Relaxed structures from a DFT study of these cases:
- a Si dangling bond (backed by two Si and one O) with added F near the interface of Al-doped HfO2/SiO2 on Si(001)
- a Si dangling bond (backed by two Si and one O) near the interface of Al-doped HfO2/SiO2 on Si(001)

They can include metastable forms and reference structures, such as a clean host or a free molecule. Learned potentials proposed many of the starting structures, and made any amorphous part.

A periodic cell (Al4FH4Hf30O130Si122, net moment 1 μB), relaxed in r2SCAN:
291
Lattice="10.8885 0 0 0 10.8885 0 1.0586 -0.7859 38.2747" pbc="T T T"
O 2.993 2.786 0.123
Si 9.403 9.187 0.268
Si 1.963 1.549 0.375
Si 9.963 4.255 0.43
Si 6.471 0.764 0.536
Si 1.225 6.5 0.49
Si 7.262 6.914 0.54
Si 4.111 3.846 0.634
Si 4.835 9.924 0.606
Si 0.234 2.617 1.637
Si 0.104 8.116 1.722
Si 3.011 10.834 1.744
Si 8.319 10.767 1.679
Si 5.659 2.58 1.831
Si 2.879 5.43 1.817
Si 8.431 5.364 1.835
Si 5.706 8.125 1.82
Si 9.725 1.273 2.976
Si 1.574 9.453 3.001
Si 1.552 3.972 3.116
Si 7.038 3.983 3.124
Si 4.286 6.774 3.129
Si 4.268 1.292 3.218
Si 9.712 6.779 3.205
Si 7.092 9.412 3.209
Si 0.22 -0.06 4.336
Si 8.406 2.612 4.459
Si 2.917 2.67 4.541
Si 0.204 5.35 4.485
Si 5.67 5.383 4.471
Si 2.901 8.12 4.473
Si 5.66 10.789 4.514
Si 8.452 8.148 4.642
Si 1.544 1.275 5.822
Si 7.001 1.293 5.834
Si 4.312 4.032 5.837
Si 9.728 3.998 5.849
Si 1.585 6.693 5.826
Si 7.023 6.735 5.863
Si 4.279 9.444 5.865
Si 9.878 9.572 5.955
F 10.975 10.676 7.014
Si 2.92 -0.084 7.231
Si 8.3 -0.07 7.219
Si 11.079 2.641 7.225
Si 5.646 2.654 7.205
Si 8.354 5.341 7.233
Si 2.952 5.364 7.206
Si 0.221 7.992 7.223
Si 5.625 8.063 7.234
Si 4.299 1.281 8.573
Si 9.686 1.272 8.584
Si 1.58 4.008 8.551
Si 6.996 3.986 8.591
Si 4.274 6.708 8.599
Si 9.731 6.692 8.598
Si 1.558 9.393 8.583
Si 6.979 9.453 8.572
Si 11.058 -0.117 9.942
Si 2.923 2.642 9.941
Si 8.362 8.107 9.938
Si 5.659 -0.069 9.967
Si 8.348 2.619 9.956
Si 5.642 5.351 9.954
Si 11.133 5.355 9.952
Si 2.92 8.074 9.959
Si 9.755 3.967 11.238
Si 1.55 1.239 11.259
Si 4.29 3.99 11.325
Si 6.989 6.754 11.285
Si 4.286 9.438 11.274
Si 7.021 1.273 11.37
Si 1.58 6.731 11.35
Si 9.695 9.46 11.355
Si 8.431 5.377 12.535
Si 2.945 -0.084 12.622
Si 11.057 2.569 12.616
Si 5.653 2.642 12.717
Si 2.967 5.374 12.709
Si 5.593 8.1 12.68
Si 11.076 8.101 12.698
Si 8.341 -0.096 12.797
Si 1.554 3.949 13.896
Si 7.062 4.098 13.926
Si 4.282 1.249 14.043
Si 9.702 6.711 13.999
Si 1.593 9.46 14.006
Si 9.735 1.28 14.136
Si 4.306 6.719 14.147
Si 6.91 9.427 14.121
Si 10.9 5.086 15.21
Si 6.248 5.869 15.239
Si 7.899 7.609 15.199
Si 2.73 2.482 15.276
Si 8.59 3.003 15.306
Si 0.587 0.203 15.358
Si 3.04 8.266 15.436
Si 5.254 10.514 15.473
O 1.633 1.375 15.807
O 9.766 4.048 15.763
O 4.149 9.375 15.902
H 3.337 3.145 16.456
O 0.84 5.572 16.517
H 8.243 7.926 16.604
O 7.814 2.633 16.696
O 6.181 5.372 16.802
O 2.305 7.711 16.799
O 11.155 10.368 16.792
O 5.668 0.297 16.892
Si 1.211 6.758 17.533
O 9.739 1.378 17.854
O 10.733 7.546 17.887
Si 8.331 2.108 18.135
Si 10.529 0.019 18.172
O 4.076 5.09 18.246
Si 5.617 5.564 18.289
Si 5.997 0.132 18.473
O 9.538 9.755 18.709
O 7.248 1.115 18.751
O 5.7 7.086 18.8
O 6.47 9.509 18.757
O 1.775 6.099 18.9
O 8.26 7.554 18.988
Si 9.749 8.173 18.998
O 8.574 3.258 19.244
O 6.398 4.644 19.346
O 0.711 0.333 19.361
Si 2.996 5.18 19.435
Si 6.785 8.094 19.444
O 4.807 0.564 19.478
O 2.526 3.656 19.811
Si 7.606 4.088 20.234
O 10.421 8.007 20.454
O 8.549 5.289 20.822
O 3.647 5.856 20.757
Si 11.178 0.681 20.889
O 9.551 0.934 20.921
O 6.718 8.142 21.057
O 6.868 0.144 21.315
Si 2.284 3.035 21.284
O 0.975 2.072 21.352
Hf 4.905 0.687 21.456
O 6.933 3.229 21.452
Si 8.335 0.436 21.839
O 3.523 2.193 21.914
O 0.647 10.335 21.875
O 1.899 7.852 22.201
O 3.883 10.13 22.195
O 2.009 4.319 22.253
Si 9.087 5.687 22.283
Hf 10.857 8.514 22.269
Hf 2.996 6.294 22.549
Al 7.583 8.493 22.483
O 8.847 9.842 22.503
O 10.639 5.506 22.634
O 8.907 7.298 22.674
O 8.169 1.348 23.192
O 8.152 4.792 23.292
O 5.449 1.435 23.388
Hf 6.839 2.949 23.431
O 4.204 7.551 23.507
Al 0.838 4.447 23.641
Hf 2.895 9.299 23.638
O 6.933 8.952 24.061
O 5.089 3.774 24.343
O 1.952 5.721 24.331
O 0.783 8.744 24.254
Hf 3.783 2.056 24.451
O 1.953 3.064 24.541
O 2.617 0.303 24.58
O 10.36 3.769 24.636
Hf 8.466 -0.286 24.665
O 10.267 0.533 24.651
Hf 8.744 5.085 25.268
O 6.921 6.162 25.283
Hf 5.57 7.892 25.253
Hf 11.184 2.043 25.413
O 7.516 3.404 25.385
O 3.965 9.243 25.415
O 10.198 6.318 25.775
O 7.534 0.839 25.861
O 4.333 6.313 25.932
O 9.229 9.297 26.018
Hf 5.685 4.704 26.143
Hf 10.979 8.196 26.052
Hf 2.505 5.324 26.204
O 4.306 1.425 26.309
Hf 2.966 -0.2 26.67
O 1.545 1.434 26.851
O 3.86 3.968 26.866
O 1.5 6.86 27.04
O 6.328 8.509 27.032
O 1.416 9.363 27.125
Hf 8.049 2.233 27.186
O 10.054 2.244 27.157
O 0.971 4.313 27.166
O 8.662 4.652 27.346
O 6.244 3.225 27.577
O 6.12 5.847 27.895
O 9.928 7.673 27.869
Hf 10.385 5.672 28.01
Hf 8.642 9.264 28.027
O 3.832 9.07 28.206
O 7.92 0.361 28.328
Hf 4.386 2.418 28.283
O 3.123 0.749 28.54
Hf 0.933 2.618 28.48
Hf 5.594 7.668 28.724
Hf 2.03 8.017 28.687
O 3.581 6.598 28.991
O 10.171 9.982 29.048
O 2.728 3.336 29.169
Hf 7.077 4.7 29.2
O 7.952 2.821 29.421
O 7.597 8.254 29.364
O 5.415 0.939 29.472
O 10.792 4.091 29.475
O 11.632 6.598 29.609
O 5.19 3.886 29.811
O 8.891 5.765 29.771
Hf 3.884 -0.539 29.898
Hf 7.387 1.072 30.08
O 1.868 9.506 30.122
Hf 3.567 5.008 30.206
O 11.689 1.518 30.265
O 6.427 6.311 30.448
O 5.032 8.681 30.47
Hf 10.925 -0.407 30.733
Al 8.059 7.093 30.75
Hf 10.906 5.357 31.044
O 8.901 0.201 31.131
O 1.944 4.85 31.449
O 3.803 -0.046 31.787
O 6.543 0.314 31.825
O 4.018 6.147 31.789
Al 1.2 2.213 31.881
O 9.449 6.628 32.04
O 7.464 8.26 32.006
O 10.082 9.178 32.219
O 10.855 3.474 32.348
Hf 5.409 7.632 32.256
O 0.914 7.076 32.519
O 11.45 0.675 32.615
O 2.734 2.489 32.629
Si 5.129 0.022 32.668
Hf 7.963 10.035 32.741
Si 10.363 7.715 32.893
O 7.262 3.464 33.118
Hf 2.536 6.031 33.238
O 6.258 6.07 33.203
O 5.639 9.486 33.246
O 3.501 8.009 33.34
O 5.099 1.404 33.482
O 4.667 3.945 33.51
O 9.144 1.432 33.588
Si 3.921 2.506 33.703
Si 6.172 4.572 33.731
Si 10.676 0.953 34.021
Si 10.935 3.734 34.017
Si 8.276 2.739 34.189
O 1.042 4.939 34.202
O 9.399 3.87 34.549
O 10.092 7.993 34.487
O 3.464 -0.424 34.645
O 11.395 2.271 34.636
O 7.599 -0.454 34.665
Si 3.196 8.871 34.695
O 10.657 -0.337 34.969
O 3.471 5.871 34.985
O 1.615 8.637 34.971
O 3.491 2.133 35.236
O 6.595 4.593 35.278
O 7.466 2.071 35.405
Si 11.005 9.016 35.42
Si 7.062 0.542 35.827
Si 3.865 0.653 35.828
O 4.039 8.235 35.915
O 5.454 0.478 36.136
Si 3.905 6.657 36.307
Si 6.364 4.957 36.81
O 5.307 6.166 36.935
O 10.848 8.902 37.013
O 2.891 0.256 37.077
O 7.844 0.248 37.213
H 10.35 2.923 37.496
O 5.827 3.635 37.542
O 7.75 5.413 37.467
O 2.8 6.536 37.466
H 5.636 8.816 37.462
O 1.248 4.577 38.202
O 9.379 7.226 38.235

A periodic cell (Al4FH4Hf30O130Si122, charge -1), relaxed in r2SCAN:
291
Lattice="10.8885 0 0 0 10.8885 0 1.0586 -0.7859 38.2747" pbc="T T T"
O 2.991 2.775 0.096
Si 9.395 9.181 0.281
Si 1.957 1.545 0.393
Si 9.958 4.231 0.442
Si 1.214 6.474 0.507
Si 7.257 6.909 0.539
Si 6.451 0.757 0.556
Si 4.097 3.836 0.647
Si 4.817 9.922 0.616
Si 0.233 2.607 1.655
Si 0.102 8.106 1.715
Si 8.311 10.763 1.675
Si 5.633 2.569 1.847
Si 8.415 5.344 1.821
Si 2.863 5.404 1.833
Si 5.687 8.109 1.808
Si 3.002 10.835 1.761
Si 9.717 1.26 2.989
Si 1.563 9.443 3.011
Si 7.026 3.97 3.131
Si 4.275 6.76 3.135
Si 1.555 3.941 3.159
Si 9.715 6.749 3.186
Si 7.064 9.411 3.192
Si 4.242 1.292 3.259
Si 0.193 -0.089 4.345
Si 5.671 -0.093 4.511
Si 8.412 2.619 4.46
Si 5.637 5.348 4.472
Si 0.213 5.359 4.482
Si 2.909 8.123 4.474
Si 2.834 2.583 4.611
Si 8.367 8.058 4.574
Si 7.031 1.285 5.846
Si 4.273 3.99 5.833
Si 9.725 4.028 5.849
Si 1.58 6.718 5.838
Si 9.761 9.452 5.821
Si 6.982 6.692 5.881
Si 4.312 9.437 5.866
Si 1.432 1.158 5.978
F 0.348 0.05 7.037
Si 3.011 -0.085 7.248
Si 8.386 -0.072 7.192
Si 5.668 2.662 7.194
Si 11.081 2.729 7.242
Si 2.964 5.383 7.195
Si 8.365 5.359 7.236
Si 0.223 8.074 7.198
Si 5.646 8.07 7.237
Si 4.346 1.301 8.594
Si 9.721 1.303 8.583
Si 7.009 3.995 8.592
Si 1.603 4.051 8.571
Si 4.287 6.718 8.601
Si 9.753 6.734 8.584
Si 1.592 9.425 8.582
Si 7.026 9.471 8.557
Si 11.08 -0.099 9.934
Si 8.347 2.614 9.948
Si 2.94 2.655 9.932
Si 5.653 5.359 9.948
Si 11.144 5.388 9.946
Si 8.38 8.12 9.933
Si 5.697 -0.064 9.959
Si 2.917 8.068 9.952
Si 9.764 3.976 11.219
Si 1.568 1.254 11.259
Si 4.301 3.999 11.327
Si 7.005 6.762 11.28
Si 4.299 9.443 11.255
Si 7.035 1.279 11.382
Si 1.589 6.741 11.364
Si 9.715 9.474 11.351
Si 8.444 5.382 12.52
Si 2.964 -0.076 12.604
Si 11.069 2.585 12.599
Si 5.662 2.649 12.714
Si 2.977 5.379 12.708
Si 5.603 8.106 12.663
Si 11.089 8.117 12.697
Si 8.361 -0.087 12.794
Si 1.561 3.956 13.899
Si 7.075 4.107 13.921
Si 4.291 1.255 14.041
Si 9.715 6.718 13.991
Si 1.611 9.475 14.004
Si 9.752 1.294 14.133
Si 4.317 6.728 14.143
Si 6.921 9.434 14.111
Si 10.905 5.094 15.202
Si 6.26 5.878 15.226
Si 7.907 7.614 15.186
Si 0.602 0.217 15.347
Si 2.738 2.485 15.269
Si 8.603 3.013 15.295
Si 3.056 8.276 15.424
Si 5.266 10.517 15.458
O 1.645 1.383 15.827
O 9.771 4.06 15.773
O 4.167 9.379 15.911
H 3.352 3.153 16.444
O 0.841 5.578 16.522
H 8.252 7.929 16.593
O 7.826 2.638 16.693
O 6.197 5.384 16.801
O 2.319 7.719 16.797
O 11.156 10.377 16.786
O 5.684 0.299 16.888
Si 1.224 6.768 17.521
O 9.75 1.391 17.874
O 10.75 7.56 17.894
Si 8.338 2.118 18.128
Si 10.54 0.028 18.163
O 4.088 5.101 18.248
Si 5.629 5.575 18.279
Si 6.009 0.14 18.462
O 9.549 9.767 18.718
O 7.254 1.127 18.755
O 5.71 7.094 18.807
O 6.483 9.521 18.772
O 1.783 6.111 18.899
O 8.272 7.563 19
Si 9.76 8.184 18.994
O 8.577 3.264 19.248
O 0.721 0.335 19.362
O 6.399 4.655 19.351
Si 3.003 5.193 19.429
Si 6.795 8.101 19.446
O 4.819 0.568 19.477
O 2.538 3.667 19.814
Si 7.608 4.095 20.231
O 10.426 8.018 20.46
O 8.552 5.293 20.827
O 3.648 5.864 20.761
Si 11.188 0.687 20.884
O 9.561 0.942 20.93
O 6.724 8.147 21.062
O 6.875 0.15 21.323
Si 2.293 3.042 21.282
Hf 4.913 0.69 21.447
O 0.985 2.078 21.351
O 6.935 3.237 21.454
Si 8.344 0.442 21.841
O 3.53 2.198 21.916
O 0.656 10.345 21.88
O 1.903 7.856 22.209
O 3.89 10.135 22.198
O 2.018 4.323 22.257
Si 9.092 5.689 22.285
Hf 10.862 8.525 22.267
Hf 2.999 6.295 22.549
Al 7.591 8.495 22.484
O 8.853 9.848 22.508
O 10.643 5.5 22.638
O 8.916 7.3 22.681
O 8.175 1.354 23.197
O 8.154 4.796 23.296
O 5.453 1.438 23.39
Hf 6.841 2.953 23.429
O 4.209 7.551 23.512
Al 0.843 4.443 23.644
Hf 2.901 9.3 23.637
O 6.939 8.954 24.064
O 5.087 3.777 24.344
O 1.957 5.715 24.339
O 0.788 8.748 24.26
Hf 3.784 2.055 24.442
O 1.949 3.053 24.531
O 2.618 0.301 24.582
O 10.362 3.769 24.642
Hf 8.465 -0.283 24.666
O 10.268 0.532 24.656
Hf 8.747 5.086 25.27
O 6.922 6.163 25.285
Hf 5.574 7.894 25.256
Hf 11.185 2.042 25.415
O 7.515 3.406 25.387
O 3.971 9.246 25.418
O 10.197 6.324 25.774
O 7.533 0.841 25.864
O 4.336 6.319 25.937
O 9.226 9.302 26.021
Hf 5.686 4.704 26.144
Hf 10.977 8.202 26.053
Hf 2.507 5.334 26.214
O 4.303 1.43 26.308
Hf 2.967 -0.198 26.671
O 1.544 1.437 26.854
O 3.86 3.974 26.869
O 1.494 6.867 27.044
O 6.332 8.511 27.037
O 1.415 9.367 27.129
Hf 8.048 2.234 27.191
O 10.052 2.246 27.16
O 0.971 4.318 27.166
O 8.662 4.652 27.348
O 6.242 3.225 27.578
O 6.12 5.848 27.896
O 9.918 7.674 27.869
Hf 10.384 5.677 28.014
Hf 8.634 9.264 28.029
O 3.833 9.068 28.208
O 7.914 0.364 28.333
Hf 4.383 2.419 28.283
O 3.125 0.747 28.539
Hf 0.929 2.622 28.484
Hf 5.592 7.667 28.729
Hf 2.029 8.021 28.692
O 3.576 6.595 28.989
O 10.165 9.983 29.047
O 2.727 3.335 29.168
Hf 7.075 4.701 29.203
O 7.951 2.823 29.423
O 7.593 8.256 29.371
O 5.412 0.94 29.474
O 10.791 4.097 29.475
O 11.628 6.604 29.609
O 5.188 3.885 29.812
O 8.887 5.768 29.772
Hf 3.884 -0.539 29.902
Hf 7.383 1.075 30.087
O 1.865 9.509 30.122
Hf 3.565 5.008 30.21
O 11.682 1.52 30.264
O 6.423 6.308 30.447
O 5.027 8.678 30.472
Hf 10.916 -0.407 30.736
Al 8.053 7.093 30.758
O 8.895 0.201 31.13
Hf 10.905 5.361 31.052
O 1.941 4.85 31.446
O 3.798 -0.05 31.789
O 6.535 0.314 31.828
O 4.01 6.155 31.787
Al 1.187 2.213 31.884
O 9.441 6.627 32.042
O 7.456 8.258 32.013
O 10.075 9.175 32.211
O 10.844 3.478 32.341
Hf 5.401 7.634 32.27
O 0.905 7.073 32.512
O 11.434 0.675 32.612
O 2.723 2.486 32.627
Si 5.12 0.025 32.677
Hf 7.952 10.037 32.753
Si 10.357 7.716 32.895
O 7.244 3.461 33.117
Hf 2.533 6.034 33.245
O 6.244 6.067 33.207
O 5.636 9.49 33.25
O 3.496 8.013 33.344
O 5.09 1.414 33.474
O 4.647 3.948 33.507
O 9.13 1.435 33.582
Si 3.906 2.505 33.708
Si 6.155 4.569 33.74
Si 10.66 0.953 34.021
Si 10.92 3.736 34.015
Si 8.259 2.739 34.192
O 1.028 4.942 34.191
O 9.384 3.873 34.54
O 10.078 7.995 34.483
O 3.458 -0.423 34.647
O 11.383 2.273 34.626
O 7.591 -0.451 34.668
Si 3.18 8.874 34.703
O 1.595 8.643 34.949
O 10.639 -0.339 34.963
O 3.461 5.875 34.982
O 3.475 2.128 35.235
O 6.58 4.578 35.281
O 7.459 2.065 35.407
Si 10.99 9.015 35.427
Si 7.052 0.539 35.842
Si 3.849 0.651 35.845
O 4.009 8.23 35.924
O 5.442 0.479 36.123
Si 3.892 6.65 36.319
Si 6.359 4.953 36.819
O 5.309 6.172 36.915
O 10.841 8.897 37.012
O 2.875 0.245 37.083
O 7.827 0.243 37.222
H 10.356 2.888 37.504
O 7.751 5.414 37.452
O 2.792 6.502 37.469
H 5.619 8.829 37.468
O 5.816 3.639 37.552
O 1.239 4.556 38.198
O 9.371 7.223 38.225

A periodic cell (Al4FH4Hf30O130Si122, charge -1), relaxed in r2SCAN:
291
Lattice="10.8885 0 0 0 10.8885 0 1.0586 -0.7859 38.2747" pbc="T T T"
O 2.996 2.777 0.097
Si 9.401 9.184 0.285
Si 1.961 1.546 0.386
Si 9.966 4.255 0.442
Si 1.223 6.495 0.504
Si 7.265 6.916 0.548
Si 6.471 0.764 0.552
Si 4.104 3.841 0.636
Si 4.839 9.926 0.618
Si 0.235 2.614 1.64
Si 0.104 8.111 1.725
Si 3.01 10.834 1.748
Si 8.32 10.764 1.683
Si 5.654 2.583 1.83
Si 2.88 5.424 1.817
Si 8.432 5.365 1.837
Si 5.709 8.123 1.824
Si 9.727 1.27 2.986
Si 1.574 9.45 3.01
Si 1.554 3.967 3.126
Si 7.039 3.981 3.129
Si 4.288 6.77 3.135
Si 4.268 1.29 3.227
Si 9.714 6.775 3.217
Si 7.092 9.41 3.221
Si 0.221 -0.063 4.342
Si 8.406 2.612 4.459
Si 2.916 2.665 4.541
Si 0.206 5.347 4.481
Si 5.671 5.379 4.472
Si 2.902 8.115 4.473
Si 5.661 10.788 4.51
Si 8.452 8.142 4.639
Si 1.544 1.272 5.833
Si 7.001 1.291 5.84
Si 4.312 4.028 5.842
Si 1.585 6.688 5.832
Si 9.73 3.997 5.853
Si 7.022 6.732 5.869
Si 4.282 9.442 5.869
Si 9.876 9.566 5.961
F 10.984 10.677 7.029
Si 2.925 -0.086 7.225
Si 8.304 -0.073 7.211
Si 11.08 2.642 7.22
Si 5.647 2.652 7.2
Si 8.355 5.339 7.229
Si 2.954 5.363 7.202
Si 0.221 7.99 7.217
Si 5.626 8.06 7.229
Si 4.3 1.28 8.576
Si 9.689 1.269 8.582
Si 1.582 4.007 8.553
Si 6.996 3.984 8.591
Si 4.276 6.707 8.6
Si 9.732 6.69 8.599
Si 1.557 9.392 8.581
Si 6.983 9.451 8.572
Si 11.06 -0.119 9.935
Si 2.923 2.639 9.934
Si 8.35 2.617 9.947
Si 5.643 5.349 9.948
Si 11.134 5.354 9.945
Si 8.364 8.105 9.93
Si 5.662 -0.072 9.958
Si 2.92 8.072 9.951
Si 9.757 3.964 11.235
Si 1.55 1.236 11.259
Si 4.289 3.987 11.323
Si 1.582 6.729 11.348
Si 6.993 6.75 11.283
Si 4.287 9.435 11.271
Si 7.022 1.272 11.366
Si 9.697 9.457 11.353
Si 8.434 5.374 12.526
Si 2.947 -0.087 12.611
Si 11.057 2.567 12.607
Si 5.653 2.639 12.709
Si 2.967 5.371 12.702
Si 5.595 8.096 12.669
Si 11.078 8.098 12.691
Si 8.342 -0.098 12.787
Si 1.551 3.948 13.896
Si 7.064 4.096 13.922
Si 4.282 1.246 14.04
Si 9.705 6.708 13.995
Si 1.595 9.458 14.004
Si 9.735 1.278 14.134
Si 4.307 6.716 14.143
Si 6.911 9.425 14.115
Si 10.895 5.083 15.203
Si 6.251 5.869 15.227
Si 7.898 7.606 15.189
Si 0.588 0.202 15.345
Si 2.727 2.476 15.266
Si 8.592 3.001 15.296
Si 3.045 8.264 15.424
Si 5.254 10.508 15.459
O 1.632 1.371 15.815
O 9.763 4.046 15.771
O 4.153 9.371 15.91
H 3.335 3.139 16.448
O 0.829 5.566 16.525
H 8.241 7.918 16.597
O 7.818 2.63 16.697
O 6.191 5.377 16.803
O 2.311 7.706 16.797
O 11.153 10.368 16.79
O 5.673 0.288 16.89
Si 1.215 6.756 17.523
O 9.748 1.385 17.874
O 10.743 7.552 17.896
Si 8.334 2.109 18.13
Si 10.538 0.022 18.166
O 4.081 5.095 18.248
Si 5.624 5.565 18.282
Si 6.002 0.132 18.463
O 9.547 9.763 18.723
O 7.253 1.113 18.754
O 5.708 7.082 18.814
O 6.47 9.512 18.776
O 1.775 6.1 18.9
O 8.268 7.559 19.004
Si 9.756 8.179 18.997
O 8.572 3.254 19.252
O 0.72 0.332 19.364
O 6.393 4.64 19.35
Si 2.998 5.187 19.43
O 4.816 0.567 19.481
Si 6.789 8.094 19.45
O 2.538 3.66 19.818
Si 7.602 4.086 20.232
O 10.424 8.012 20.462
O 8.544 5.287 20.828
O 3.644 5.862 20.76
Si 11.187 0.684 20.886
O 9.56 0.939 20.932
O 6.72 8.141 21.066
O 6.875 0.144 21.326
Si 2.292 3.038 21.287
Hf 4.913 0.688 21.45
O 0.984 2.074 21.354
O 6.93 3.23 21.457
Si 8.343 0.438 21.843
O 3.528 2.195 21.925
O 0.655 10.341 21.881
O 1.901 7.855 22.208
O 3.888 10.134 22.199
O 2.016 4.32 22.259
Si 9.088 5.684 22.285
Hf 10.859 8.522 22.268
Hf 2.997 6.294 22.549
Al 7.589 8.492 22.486
O 8.853 9.843 22.51
O 10.639 5.494 22.636
O 8.913 7.295 22.682
O 8.175 1.35 23.198
O 8.152 4.791 23.297
O 5.454 1.434 23.393
Hf 6.841 2.949 23.432
O 4.207 7.551 23.511
Al 0.84 4.442 23.645
Hf 2.898 9.3 23.637
O 6.938 8.953 24.065
O 5.087 3.774 24.345
O 1.953 5.717 24.337
O 0.787 8.747 24.26
Hf 3.783 2.054 24.442
O 1.949 3.056 24.536
O 2.616 0.301 24.583
O 10.361 3.768 24.643
Hf 8.465 -0.285 24.669
O 10.268 0.532 24.659
Hf 8.746 5.086 25.271
O 6.921 6.162 25.285
Hf 5.572 7.893 25.255
Hf 11.185 2.042 25.418
O 7.516 3.406 25.389
O 3.969 9.245 25.418
O 10.197 6.323 25.777
O 7.534 0.84 25.866
O 4.335 6.316 25.935
O 9.228 9.3 26.023
Hf 5.685 4.703 26.144
Hf 10.979 8.2 26.054
Hf 2.506 5.331 26.211
O 4.304 1.429 26.308
Hf 2.968 -0.198 26.671
O 1.544 1.436 26.856
O 3.86 3.972 26.869
O 1.498 6.865 27.043
O 6.328 8.509 27.035
O 1.417 9.366 27.129
Hf 8.049 2.235 27.191
O 10.053 2.246 27.162
O 0.971 4.317 27.168
O 8.662 4.653 27.349
O 6.243 3.225 27.579
O 6.121 5.848 27.896
O 9.925 7.675 27.872
Hf 10.386 5.676 28.015
Hf 8.641 9.266 28.032
O 3.834 9.07 28.208
O 7.918 0.364 28.334
Hf 4.385 2.419 28.284
O 3.127 0.748 28.54
Hf 0.932 2.623 28.485
Hf 5.594 7.668 28.728
Hf 2.031 8.021 28.692
O 3.58 6.597 28.991
O 10.172 9.985 29.049
O 2.729 3.337 29.169
Hf 7.077 4.702 29.202
O 7.953 2.824 29.422
O 7.597 8.256 29.368
O 5.415 0.941 29.473
O 10.794 4.097 29.477
O 11.631 6.603 29.61
O 5.192 3.886 29.813
O 8.89 5.769 29.773
Hf 3.888 -0.538 29.902
Hf 7.387 1.076 30.087
O 1.869 9.509 30.124
Hf 3.569 5.01 30.211
O 11.688 1.521 30.267
O 6.426 6.31 30.446
O 5.032 8.681 30.471
Hf 10.922 -0.404 30.738
Al 8.057 7.095 30.757
O 8.901 0.205 31.131
Hf 10.909 5.363 31.053
O 1.946 4.853 31.447
O 3.803 -0.047 31.789
O 6.54 0.314 31.826
O 4.016 6.155 31.788
Al 1.196 2.215 31.886
O 9.447 6.63 32.043
O 7.461 8.261 32.01
O 10.08 9.178 32.213
O 10.852 3.48 32.343
Hf 5.406 7.636 32.268
O 0.911 7.077 32.513
O 11.444 0.677 32.615
O 2.733 2.493 32.626
Si 5.126 0.027 32.677
Hf 7.958 10.038 32.751
Si 10.363 7.719 32.896
O 7.255 3.466 33.117
Hf 2.538 6.039 33.245
O 6.253 6.072 33.203
O 5.642 9.492 33.249
O 3.501 8.018 33.339
O 5.099 1.418 33.471
O 4.66 3.953 33.512
O 9.14 1.438 33.584
Si 3.917 2.511 33.707
Si 6.168 4.575 33.74
Si 10.669 0.956 34.023
Si 10.929 3.738 34.017
Si 8.269 2.743 34.192
O 1.036 4.945 34.193
O 9.394 3.875 34.543
O 10.088 7.997 34.485
O 3.467 -0.417 34.64
O 11.393 2.275 34.628
O 7.598 -0.448 34.664
Si 3.19 8.88 34.699
O 10.649 -0.336 34.966
O 3.467 5.882 34.983
O 1.606 8.647 34.953
O 3.486 2.133 35.234
O 6.6 4.592 35.279
O 7.465 2.069 35.405
Si 11 9.018 35.431
Si 7.062 0.542 35.839
Si 3.859 0.655 35.841
O 4.028 8.238 35.916
O 5.452 0.481 36.122
Si 3.901 6.66 36.318
Si 6.366 4.957 36.819
O 5.314 6.175 36.916
O 10.851 8.901 37.015
O 2.882 0.249 37.076
O 7.842 0.244 37.216
H 10.353 2.921 37.505
O 5.814 3.637 37.534
O 7.752 5.412 37.469
O 2.798 6.528 37.467
H 5.649 8.825 37.469
O 1.251 4.573 38.196
O 9.376 7.228 38.222
